monoclinic HfO2 [P21/c], interstitial Fe, charge 0, spin 1, about C1 symmetry, nucleus: Hf with 7 O at 2.10 to 2.24 Å and 1 Fe at 2.73 Å, 2.73 Å from the atom with the most spin
functional: HSE06
remark: hardly checked against measurements for such a metal; the orbital term is left out, and may be large; the isotropic part lacks core polarization
¹⁷⁷Hf HFC principal value A_ii (lowest in magnitude): -0.13 MHz
principal component of A(¹⁷⁷Hf) with the second-largest magnitude: 1.71 MHz
largest-magnitude principal value of the ¹⁷⁷Hf hyperfine tensor: -6.84 MHz